Relaxed structures from a DFT study of Te on Sb's site at the Sb core of the 30° Shockley partial in AlSb (F-43m)

They can include metastable forms and reference structures, such as a clean host or a free molecule. Learned potentials proposed many of the starting structures, and made any amorphous part.

The defect in the dipole's cell (Al288Sb287Te, charge -1), relaxed in r2SCAN:
576
Lattice="23.3494 -21.4254 1.0394 22.1577 21.4254 -0.9375 0 0 17.4789" pbc="T T T"
Sb 13.614 10.245 -0.4
Al 16.155 11.129 -0.263
Al 31.302 11.172 -0.328
Sb 18.726 6.677 -0.213
Sb 26.316 6.676 -0.179
Al 21.257 7.561 -0.176
Al 28.83 7.569 -0.238
Sb 21.234 10.238 -0.19
Sb 28.799 10.244 -0.241
Al 23.76 11.128 -0.184
Sb 16.184 13.811 -0.234
Al 18.724 14.696 -0.155
Al 26.292 14.701 -0.18
Al 18.788 4.002 -0.139
Al 26.388 4.002 -0.12
Sb 23.77 13.805 -0.145
Sb 18.791 17.372 -0.061
Sb 26.335 17.377 -0.095
Al 16.426 0.445 0.048
Al 24.007 0.436 0.036
Al 21.33 18.279 -0.033
Sb 13.918 -0.473 0.102
Al 14.096 -3.137 0.286
Al 29.271 -3.119 0.252
Sb 31.914 -7.565 0.42
Sb 34.465 -3.911 0.415
Al 11.632 -6.671 0.496
Al 34.446 -6.616 0.523
Sb 11.586 -3.989 0.471
Sb 9.134 -7.592 0.643
Al 6.698 -3.149 0.762
Al 37.026 -3.067 0.911
Sb 6.902 -0.468 0.899
Al 4.403 0.457 1.024
Sb 44.878 -0.466 1.181
Al 42.387 0.447 1.24
Sb 4.632 3.13 1.317
Sb 37.192 -0.407 1.369
Al 7.196 4.001 1.383
Sb 7.247 6.684 1.493
Al 37.579 4.079 1.617
Sb 37.622 6.74 1.655
Al 9.797 7.54 1.694
Sb 12.395 3.047 1.831
Sb 35.072 3.26 1.808
Al 32.588 7.63 1.803
Sb 32.568 10.292 1.829
Al 12.346 11.168 1.759
Sb 14.898 6.658 1.869
Sb 30.096 6.685 1.937
Sb 17.428 10.236 1.934
Al 14.942 3.972 1.954
Al 30.16 4.007 2.002
Sb 22.529 6.672 2.015
Al 17.437 7.554 1.958
Al 25.05 7.561 2.006
Sb 25.02 10.235 1.997
Al 19.962 11.125 1.992
Al 27.538 11.127 1.954
Sb 19.983 13.804 2.031
Sb 27.532 13.799 1.995
Al 22.514 14.699 2.049
Sb 32.741 -0.454 2.117
Sb 20.075 3.113 2.064
Sb 27.655 3.109 2.068
Al 22.597 3.998 2.078
Sb 22.573 17.377 2.141
Al 25.102 18.287 2.114
Sb 17.71 -0.452 2.245
Sb 25.306 -0.46 2.216
Al 20.22 0.442 2.218
Al 27.815 0.436 2.179
Al 12.71 0.421 2.306
Sb 20.4 -18.298 2.397
Al 22.922 -17.394 2.361
Sb 22.994 -14.718 2.443
Al 22.993 -6.69 2.446
Sb 22.931 -4.017 2.371
Al 17.861 -3.123 2.387
Al 25.452 -3.131 2.378
Al 17.975 -13.805 2.504
Al 25.523 -13.825 2.455
Sb 17.98 -11.135 2.529
Sb 25.549 -11.148 2.483
Al 28.083 -10.266 2.53
Al 20.497 -10.25 2.482
Sb 20.474 -7.577 2.461
Sb 28.076 -7.587 2.499
Al 15.415 -6.696 2.535
Sb 15.358 -4.024 2.471
Sb 30.566 -4.014 2.478
Al 33.091 -3.078 2.53
Al 12.927 -10.249 2.648
Al 30.608 -6.692 2.58
Al 35.053 0.72 2.616
Sb 33.169 -11.185 2.688
Sb 12.9 -7.577 2.659
Sb 35.717 -7.558 2.74
Al 10.391 -3.235 2.755
Al 7.887 -6.734 2.857
Sb 7.882 -4.067 2.94
Al 38.266 -6.703 2.98
Sb 38.325 -4.023 3.071
Al 8.051 0.465 3.144
Al 40.888 -3.146 3.172
Sb 3.129 -0.454 3.203
Te 10.447 -0.623 3.274
Al 0.622 0.451 3.282
Sb 41.144 -0.477 3.405
Al 38.649 0.397 3.507
Sb 8.473 3.095 3.586
Sb 38.803 3.097 3.75
Al 36.364 7.626 3.85
Sb 11.067 6.609 3.918
Al 11.06 3.902 3.958
Al 33.869 4.184 4.003
Sb 33.829 6.824 3.993
Al 13.604 7.543 4.029
Sb 13.611 10.241 3.97
Al 31.31 11.141 4.04
Al 28.833 7.569 4.128
Sb 28.798 10.239 4.128
Al 16.151 11.132 4.108
Sb 16.176 13.817 4.139
Sb 16.26 3.101 4.175
Sb 31.427 3.109 4.173
Al 18.789 3.999 4.23
Al 26.386 3.997 4.246
Sb 18.725 6.674 4.157
Sb 26.32 6.671 4.187
Al 21.255 7.559 4.193
Sb 21.232 10.235 4.178
Al 23.758 11.126 4.185
Sb 23.767 13.802 4.225
Al 18.717 14.698 4.219
Al 26.288 14.698 4.196
Al 31.522 0.412 4.326
Sb 23.875 3.107 4.271
Sb 18.778 17.375 4.319
Sb 26.328 17.375 4.283
Al 21.317 18.282 4.339
Sb 21.525 -0.454 4.398
Sb 29.024 -0.462 4.407
Al 16.467 0.437 4.439
Al 24.032 0.435 4.386
Sb 24.173 -18.294 4.537
Al 26.713 -17.396 4.549
Al 21.655 -3.125 4.542
Sb 13.966 -0.474 4.543
Al 19.146 -17.402 4.598
Sb 26.786 -14.717 4.639
Al 21.735 -13.826 4.634
Sb 24.263 -7.583 4.639
Al 19.206 -6.69 4.643
Sb 19.145 -4.018 4.569
Sb 26.734 -4.027 4.585
Al 29.258 -3.124 4.628
Sb 19.216 -14.722 4.672
Al 29.328 -13.835 4.71
Sb 21.754 -11.149 4.663
Sb 29.362 -11.149 4.73
Al 16.718 -10.251 4.722
Al 24.279 -10.259 4.663
Sb 16.694 -7.583 4.704
Al 26.791 -6.702 4.669
Al 14.11 -3.15 4.671
Sb 14.206 -11.14 4.805
Al 31.902 -10.259 4.848
Sb 31.917 -7.562 4.79
Sb 34.482 -3.91 4.779
Al 11.659 -6.753 4.894
Al 34.451 -6.616 4.889
Sb 11.633 -4.09 4.932
Sb 9.14 -7.621 5.021
Al 6.687 -3.143 5.168
Al 35.109 0.721 5.231
Al 37.064 -3.101 5.259
Sb 6.855 -0.46 5.342
Al 4.364 0.46 5.42
Sb 44.842 -0.46 5.551
Al 42.337 0.446 5.633
Sb 37.419 -0.474 5.716
Sb 4.621 3.131 5.695
Al 7.184 4 5.773
Al 37.604 4.082 5.949
Sb 7.243 6.683 5.865
Sb 37.629 6.743 6.011
Sb 35.114 3.237 6.131
Al 9.793 7.541 6.068
Al 12.343 11.169 6.129
Sb 12.396 3.024 6.212
Sb 14.897 6.651 6.239
Al 32.581 7.63 6.208
Sb 32.568 10.286 6.217
Al 14.939 3.963 6.325
Al 30.149 4.008 6.34
Sb 30.089 6.683 6.307
Al 17.435 7.551 6.327
Sb 17.426 10.232 6.301
Al 27.534 11.114 6.326
Sb 20.086 3.113 6.43
Sb 27.646 3.107 6.437
Al 22.605 3.999 6.447
Sb 22.531 6.672 6.383
Al 25.052 7.557 6.373
Sb 25.015 10.229 6.366
Al 19.961 11.12 6.36
Sb 19.981 13.797 6.398
Sb 27.522 13.783 6.368
Al 22.509 14.695 6.418
Sb 32.957 -0.393 6.471
Sb 22.562 17.371 6.507
Al 25.086 18.283 6.487
Sb 17.791 -0.463 6.598
Sb 25.276 -0.465 6.598
Al 20.28 0.445 6.575
Al 27.773 0.434 6.575
Al 22.913 -17.394 6.733
Sb 22.928 -4.019 6.74
Al 25.447 -3.134 6.748
Sb 20.387 -18.298 6.77
Sb 22.99 -14.716 6.813
Al 25.52 -13.823 6.824
Sb 20.472 -7.578 6.83
Al 22.991 -6.692 6.816
Sb 15.394 -4.046 6.836
Sb 30.59 -3.991 6.843
Al 17.89 -3.134 6.754
Al 12.661 0.388 6.756
Al 17.979 -13.804 6.868
Sb 17.981 -11.135 6.897
Sb 25.55 -11.144 6.852
Al 28.085 -10.26 6.905
Al 20.497 -10.25 6.851
Sb 28.084 -7.578 6.87
Al 15.437 -6.717 6.902
Al 30.618 -6.675 6.948
Al 33.121 -3.043 6.888
Al 12.947 -10.315 7.016
Sb 12.948 -7.665 7.023
Sb 33.167 -11.186 7.058
Sb 35.712 -7.557 7.112
Al 7.876 -6.758 7.227
Al 10.39 -3.283 7.19
Sb 7.872 -4.099 7.324
Al 38.259 -6.699 7.36
Sb 38.304 -4.017 7.466
Al 40.864 -3.134 7.55
Sb 3.084 -0.458 7.574
Al 0.599 0.458 7.638
Al 8.008 0.463 7.606
Sb 10.386 -0.676 7.829
Sb 41.05 -0.456 7.81
Al 38.547 0.478 7.958
Sb 8.462 3.1 7.971
Sb 38.781 3.154 8.134
Al 36.371 7.593 8.225
Al 11.06 3.906 8.326
Al 33.866 4.054 8.348
Sb 11.067 6.612 8.287
Sb 13.611 10.243 8.338
Sb 33.854 6.724 8.354
Al 13.604 7.546 8.397
Al 31.299 11.145 8.413
Sb 16.279 3.106 8.539
Sb 31.389 3.132 8.533
Sb 18.732 6.68 8.525
Al 28.828 7.556 8.502
Sb 21.232 10.237 8.549
Sb 28.795 10.228 8.499
Al 16.153 11.126 8.475
Sb 16.18 13.808 8.504
Al 31.603 0.469 8.615
Sb 23.877 3.106 8.644
Al 18.802 4.006 8.596
Al 26.389 3.998 8.619
Sb 26.314 6.67 8.56
Al 21.261 7.562 8.562
Al 23.758 11.125 8.555
Sb 23.76 13.8 8.596
Al 18.719 14.694 8.583
Al 26.28 14.694 8.566
Sb 29.094 -0.453 8.744
Sb 18.78 17.37 8.676
Sb 26.31 17.368 8.653
Al 21.316 18.279 8.705
Sb 14.115 -0.496 8.844
Sb 21.524 -0.456 8.785
Al 16.571 0.447 8.775
Al 24.024 0.434 8.772
Sb 24.167 -18.291 8.907
Al 26.706 -17.388 8.925
Sb 19.152 -4.024 8.947
Al 21.66 -3.128 8.916
Al 19.143 -17.393 8.974
Sb 19.211 -14.714 9.045
Sb 26.783 -14.712 9.009
Al 21.731 -13.821 9.005
Sb 21.753 -11.144 9.034
Al 24.278 -10.255 9.033
Sb 24.264 -7.578 9.009
Al 19.208 -6.696 9.018
Al 26.794 -6.694 9.038
Sb 26.74 -4.018 8.953
Al 14.143 -3.176 9.03
Al 29.269 -3.12 8.991
Al 29.329 -13.843 9.088
Sb 29.361 -11.156 9.102
Al 16.717 -10.265 9.095
Sb 16.699 -7.595 9.082
Sb 14.209 -11.172 9.191
Al 31.9 -10.26 9.218
Sb 31.912 -7.563 9.16
Al 11.693 -6.87 9.238
Sb 11.713 -4.243 9.249
Sb 34.465 -3.909 9.154
Al 34.445 -6.615 9.262
Sb 9.14 -7.627 9.389
Al 6.66 -3.138 9.532
Al 37.026 -3.065 9.649
Sb 6.722 -0.453 9.742
Al 4.265 0.476 9.804
Sb 44.851 -0.465 9.907
Al 42.367 0.45 9.972
Sb 37.197 -0.404 10.107
Sb 4.611 3.137 10.07
Al 7.19 3.982 10.165
Sb 7.243 6.67 10.246
Al 37.579 4.08 10.361
Sb 37.62 6.742 10.405
Al 9.793 7.538 10.44
Sb 35.071 3.26 10.55
Al 32.587 7.617 10.544
Al 12.344 11.168 10.498
Sb 12.444 3.06 10.564
Sb 14.913 6.676 10.604
Sb 32.572 10.275 10.57
Al 14.97 3.995 10.688
Al 30.158 4.001 10.744
Sb 30.094 6.677 10.679
Al 17.448 7.565 10.696
Al 25.052 7.56 10.745
Sb 17.431 10.244 10.673
Sb 25.018 10.232 10.736
Al 19.964 11.128 10.731
Al 27.537 11.12 10.692
Sb 27.53 13.789 10.731
Sb 10.447 -0.687 10.809
Sb 20.086 3.115 10.801
Sb 27.653 3.106 10.809
Al 22.604 4.001 10.816
Sb 22.532 6.674 10.754
Sb 19.977 13.804 10.771
Al 22.505 14.697 10.79
Sb 32.741 -0.453 10.858
Al 27.812 0.434 10.923
Sb 22.55 17.371 10.881
Al 25.072 18.282 10.857
Sb 17.788 -0.458 10.989
Sb 25.302 -0.46 10.964
Al 12.842 0.429 10.982
Al 20.275 0.446 10.962
Sb 20.391 -18.296 11.137
Al 22.912 -17.389 11.102
Sb 22.931 -4.016 11.116
Al 17.894 -3.131 11.127
Al 25.452 -3.131 11.12
Sb 22.988 -14.713 11.182
Al 17.973 -13.806 11.247
Al 25.517 -13.821 11.195
Sb 25.546 -11.144 11.222
Al 20.495 -10.249 11.225
Sb 20.473 -7.576 11.208
Sb 28.073 -7.586 11.24
Al 22.992 -6.69 11.189
Sb 15.401 -4.047 11.214
Sb 30.565 -4.013 11.218
Sb 17.978 -11.135 11.276
Al 28.081 -10.265 11.274
Al 15.437 -6.718 11.274
Al 30.606 -6.69 11.32
Al 33.091 -3.077 11.27
Sb 33.167 -11.187 11.427
Al 12.95 -10.322 11.399
Sb 12.952 -7.675 11.417
Al 10.429 -3.305 11.39
Al 35.056 0.72 11.357
Sb 35.716 -7.558 11.479
Al 7.883 -6.74 11.592
Al 38.265 -6.702 11.719
Sb 7.895 -4.079 11.67
Sb 38.323 -4.023 11.81
Al 40.885 -3.145 11.913
Al 8.179 0.388 11.885
Sb 3.02 -0.46 11.959
Al 0.546 0.46 12.028
Sb 41.145 -0.476 12.148
Al 38.65 0.397 12.25
Sb 8.516 3.045 12.33
Sb 38.8 3.098 12.494
Al 36.365 7.625 12.611
Al 11.089 3.899 12.691
Al 33.869 4.184 12.746
Sb 11.078 6.608 12.651
Sb 33.829 6.823 12.738
Sb 13.614 10.248 12.708
Al 13.609 7.551 12.764
Al 16.153 11.136 12.847
Al 31.31 11.141 12.775
Sb 16.275 3.113 12.909
Sb 31.427 3.109 12.916
Sb 18.733 6.681 12.895
Sb 26.319 6.671 12.928
Al 21.261 7.563 12.932
Al 28.833 7.568 12.868
Sb 21.235 10.238 12.917
Sb 28.799 10.238 12.867
Al 23.76 11.127 12.924
Sb 16.175 13.82 12.879
Al 26.286 14.699 12.928
Sb 23.874 3.108 13.014
Al 18.799 4.006 12.967
Al 26.385 3.997 12.988
Sb 23.766 13.802 12.962
Al 18.717 14.699 12.96
Sb 26.327 17.372 13.007
Al 16.502 0.447 13.139
Al 24.03 0.436 13.14
Al 31.522 0.412 13.068
Sb 18.774 17.376 13.061
Al 21.312 18.282 13.085
Sb 14.026 -0.471 13.217
Sb 21.523 -0.452 13.166
Sb 29.023 -0.461 13.15
Sb 24.157 -18.289 13.279
Al 19.143 -17.401 13.341
Al 26.698 -17.385 13.297
Sb 19.147 -4.015 13.326
Sb 26.733 -4.025 13.328
Al 21.657 -3.123 13.291
Sb 19.214 -14.721 13.415
Sb 26.78 -14.709 13.38
Al 21.732 -13.824 13.377
Sb 21.752 -11.147 13.407
Al 24.277 -10.257 13.405
Sb 24.261 -7.582 13.382
Al 19.206 -6.687 13.393
Al 26.79 -6.699 13.411
Al 14.119 -3.147 13.378
Al 29.257 -3.124 13.369
Al 29.327 -13.84 13.458
Sb 29.362 -11.152 13.471
Al 16.718 -10.249 13.472
Sb 16.694 -7.58 13.463
Sb 31.917 -7.563 13.529
Sb 34.482 -3.91 13.52
Sb 14.207 -11.142 13.586
Al 31.902 -10.26 13.588
Al 11.673 -6.772 13.587
Al 34.451 -6.617 13.629
Sb 11.659 -4.123 13.588
Sb 9.147 -7.623 13.749
Al 6.68 -3.126 13.884
Al 37.064 -3.102 14
Sb 6.785 -0.445 14.034
Al 35.112 0.719 13.973
Al 4.313 0.467 14.12
Sb 44.826 -0.461 14.317
Al 42.327 0.445 14.388
Sb 4.624 3.131 14.424
Sb 37.423 -0.475 14.459
Al 7.207 3.964 14.503
Sb 7.251 6.658 14.6
Al 37.604 4.082 14.696
Sb 37.63 6.743 14.766
Al 9.797 7.534 14.801
Sb 10.294 -0.602 14.936
Sb 12.44 3.055 14.937
Sb 35.115 3.236 14.873
Al 12.344 11.168 14.868
Sb 14.912 6.676 14.974
Sb 30.091 6.689 15.049
Al 32.582 7.64 14.95
Sb 17.433 10.243 15.041
Sb 32.567 10.299 14.959
Al 14.957 3.995 15.057
Al 30.149 4.013 15.081
Sb 22.531 6.673 15.124
Al 17.446 7.565 15.065
Al 25.052 7.56 15.113
Sb 25.019 10.233 15.105
Al 19.967 11.127 15.1
Al 27.538 11.124 15.062
Sb 19.987 13.803 15.138
Sb 27.531 13.794 15.097
Sb 32.96 -0.393 15.212
Sb 20.079 3.115 15.174
Sb 27.646 3.11 15.178
Al 22.6 3.998 15.189
Al 22.516 14.699 15.157
Sb 22.574 17.374 15.246
Al 25.101 18.285 15.217
Sb 25.275 -0.462 15.348
Al 12.664 0.396 15.343
Al 20.235 0.445 15.333
Al 27.773 0.437 15.319
Sb 17.728 -0.448 15.364
Sb 20.383 -18.299 15.512
Al 22.908 -17.393 15.477
Sb 22.926 -4.017 15.488
Al 17.868 -3.12 15.499
Al 25.446 -3.132 15.492
Sb 22.989 -14.716 15.555
Al 17.979 -13.802 15.614
Al 25.518 -13.821 15.567
Sb 17.98 -11.132 15.646
Sb 25.55 -11.143 15.593
Al 28.085 -10.257 15.643
Al 20.496 -10.248 15.596
Sb 20.471 -7.575 15.579
Sb 28.085 -7.576 15.609
Al 15.418 -6.692 15.647
Al 22.99 -6.69 15.56
Sb 15.366 -4.021 15.58
Sb 30.591 -3.991 15.583
Al 33.122 -3.043 15.628
Al 30.62 -6.675 15.687
Al 10.373 -3.109 15.724
Sb 33.168 -11.19 15.795
Al 12.931 -10.256 15.778
Sb 12.91 -7.589 15.792
Sb 35.712 -7.558 15.852
Al 7.884 -6.732 15.948
Sb 7.903 -4.075 16.022
Al 38.259 -6.699 16.101
Sb 38.305 -4.018 16.208
Al 8.22 0.415 16.2
Al 40.866 -3.136 16.295
Sb 3.114 -0.458 16.319
Al 0.623 0.454 16.391
Sb 41.052 -0.459 16.565
Al 38.548 0.473 16.705
Sb 8.492 3.069 16.701
Sb 38.785 3.147 16.876
Al 11.063 3.908 17.037
Sb 11.075 6.613 17.023
Al 36.364 7.616 16.968
Al 33.867 4.06 17.087
Sb 33.854 6.731 17.094
Al 13.608 7.548 17.134
Sb 16.259 3.111 17.28
Sb 31.391 3.135 17.273
Al 31.606 0.472 17.354
Sb 23.874 3.108 17.385
Sb 21.5 -0.454 17.532
Sb 29.099 -0.452 17.483
Sb 24.175 -18.292 17.643
Al 19.145 -17.395 17.717
Al 26.715 -17.393 17.654
Sb 26.788 -14.715 17.747
Al 21.734 -13.823 17.748
Sb 24.268 -7.579 17.749
Sb 19.134 -4.015 17.69
Sb 26.743 -4.018 17.693
Al 21.646 -3.125 17.659
Sb 19.215 -14.717 17.786
Al 29.333 -13.844 17.812
Sb 29.364 -11.156 17.835
Sb 21.757 -11.146 17.775
Al 24.281 -10.255 17.774
Al 16.71 -10.25 17.837
Sb 16.683 -7.578 17.824
Al 19.197 -6.688 17.76
Al 26.796 -6.694 17.777
Sb 14.197 -11.141 17.938
Al 31.902 -10.262 17.955
